Calculated properties

We ran r2SCAN+rVV10 on the band of the wag of NH2 bonded to Hf and Si (mixed with the twist of NH2 bonded to Hf and Si; the highest in wavenumber of 3 such; one mode per cell) at the reacting site after the step N-H* + HfCl4 → N-HfCl3* + HCl on β-Si3N4(0001) with 6.0 NH2 and 6.0 NH per nm² (1.5 nm² cell) (remark: such values missed their lab check in r2SCAN+rVV10; the product may have lower forms) and found that its wave number (harmonic) is 950 1/cm.